Within r²SCAN, Fe₃MnSi₈ in P4/mmm (remark: the magnetic order is undecided) is found to have a net spin moment of 0.10 μB/atom. Within r²SCAN+rVV10, Na3InCl6 in P-31c is found to have a volume per atom of 24.9 Å³/atom. Within r²SCAN, Pd₂SeI₂ in I4₁/amd is found to have a high-frequency dielectric constant ε∞ (r2SCAN) of 7.88. Experimentally, Al3Mn (phase not stated) has a formation enthalpy of -15.3 kcal/mol, or -0.166 eV/atom (298 K). Al₃Mn in I4/mmm (ISPIN = 1) was studied in r²SCAN, where its ΔHf equals -0.01 eV per atom. AgMo6S8 in R-3 was studied in r²SCAN, where its mass per unit volume equals 5.69 g/cm^3, its E_compound − E_competing phases equals 31 meV/atom, its cohesive energy Ec equals 4.77 eV per atom and its D(EF) equals 0.53 per eV per atom. Within r²SCAN, SnPbO₄ in I4̄m2 is found to have a mass per unit volume of 7.32 g/cm^3 and a cohesive energy Ec of 4.23 eV per atom. Within r²SCAN, the (001) face of Ga₂FeMn in Pmmm is found to have a surface energy of 1.47 J/m². Within r²SCAN, Ca3Mn2O7 in Cmc21 is found to have a ΔHf of -2.74 eV per atom. Cu₄Bi₂O₅ in Pnna was studied in r²SCAN, where its bulk elastic modulus equals 55 GPa. The (0001) face of Be₂BO₃F in R3̄c was studied in r²SCAN, where its surface energy equals 0.70 J/m². Within r²SCAN, Mg4Nb2O9 in P-3c1 is found to have a bulk elastic modulus of 160 GPa. Within HSE06, Sr3N2 in P-3m1 is found to have a theoretical electronic band gap of 0.00 eV. Within r²SCAN, Ni₈La₁₆O₃₃ in I4̄ is found to have a mass per unit volume of 7.06 g/cm^3, an E_compound − E_competing phases of 11 meV/atom, a cohesive energy Ec of 6.34 eV per atom and a D(EF) of 0.01 per eV per atom. VMo2O6 in P42/mnm was studied in r²SCAN+U, where its volume per atom equals 11.0 Å³/atom. Within r²SCAN, the (001) face of Ni₂Fe₅ in I4/mmm is found to have a work function of 4.20 eV. The (011̄2) face of digenite (Cu₉S₅) was studied in PBEsol (remark: perhaps lowered by a distortion), where its surface energy equals 0.17 J/m². V₂Ti₂C₃ in R3̄m was studied in a learned potential, harmonic, on a structure that the potential relaxed and DFT didn't, where its wavenumber of the lowest-lying q = 0 optical phonon computed with an ML potential (negative for an unstable mode) equals 126 cm^-1, its highest Γ-point phonon frequency without LO-TO splitting (machine-learning potential) equals 720 cm^-1, its minimum phonon frequency over cell-doubling q-points with a machine-learned interatomic potential (negative values denote imaginary frequencies) equals 58 cm^-1, its most negative phonon frequency (MLIP, 0 if no imaginary modes) equals 0 cm^-1, its phonon ω_max (MLIP) equals 738 cm^-1 and its MLIP-predicted mean phonon wavenumber equals 436 cm^-1. Within r²SCAN, skutterudite NiSb₃ is found to have a ΔHf of -0.13 eV per atom. The (010) surface of BiCu3S4 in Pmn21 was studied in r²SCAN, where its work function equals 4.85 eV. Within derived from r²SCAN and from AFQMC on cohesion (with the RPA's size correction), α-strontium cyanamide is found to have an AFQMC cohesive energy density of 0.338 eV/Å³. zinc pyroarsenate in Fd3̄m was studied in HSE06, where its theoretical direct band gap equals 2.99 eV, its mass per unit volume equals 6.17 g/cm^3 and its E_compound − E_competing phases equals 123 meV/atom. Within r²SCAN, Co₇Ti in Fm3̄m is found to have a bulk elastic modulus of 192 GPa. BeCd₃S₄ in I4̄2m was studied in r²SCAN, where its mass per unit volume equals 4.47 g/cm^3, its E_compound − E_competing phases equals 32 meV/atom and its cohesive energy Ec equals 3.23 eV per atom. The (011) surface of ZnAsP in I212121 was studied in r²SCAN, where its surface energy equals 0.76 J/m². Within HSE06, LiSiB in P6₃mc is found to have a theoretical direct band gap of 2.04 eV. Within r²SCAN, Cu₆CaAs₄ in I4/mmm is found to have a ΔHf of -0.26 eV per atom. disodium cyanamide in C2/m was studied in r²SCAN, where its bulk elastic modulus equals 48 GPa. ZrCa₂Si₄O₁₂ in P2₁/m was studied in HSE06, where its theoretical electronic band gap equals 6.74 eV. Within r²SCAN+DMFT at 600 K with U = 8.9 eV, V₂SrO₅ in Pmmn (u: 8.9, double counting: following, bands: r2scan, kelvin: 600) is found to have a percentage of magnetic-ion-derived states at the poorer edge of the DMFT gap Eg, reported as 0 if Eg is zero or set by a wide band of 83 %. Ta3BeB3 in Imm2 was studied in r²SCAN, where its mass per unit volume equals 13.02 g/cm^3, its E_compound − E_competing phases equals 20 meV/atom, its cohesive energy Ec equals 7.40 eV per atom and its D(EF) equals 0.14 per eV per atom. The (30-2) surface of GeI2Cl2 in C2/c was studied in r²SCAN+rVV10 (remark: perhaps lowered by a distortion), where its surface energy equals 0.10 J/m². Within derived from the RPA on the spins' coupling (on r²SCAN+U's orbitals), CrPtSbO₆ in P4₂nm (remark: too small to rank the orders) is found to have a RPA stabilisation of the most favourable antiparallel state with respect to the ferromagnet of 1.8 meV per magnetic atom.